At the WC level, the (1 1 0) surface of chalcopyrite CuTlSe₂ (thickness t = 6.2 Å) shows a surface energy γ of 0.38 J/m^2. At the HSE06@PBE level, the (11-20) surface of wurtzite GaAs (thickness t = 12.2 Å) shows a CBM depth below vacuum of 3.80 eV. In the lab, GaAs (F-43m) shows an electron affinity of 4.07 eV (300 K).